At the HSE06 on r2SCAN geometries level, an O atom (bonded to 2 In and 1 Ga at 1.84 to 2.20 Å) in amorphous InGaZnO4 (cooled at 270 K/ps) (defect-free, quenched sample 2) (remark: such values missed their lab check; a learned potential made the glass) shows a ¹⁷O quadrupole coupling C_Q (eQV_zz/h) of 5.64 MHz.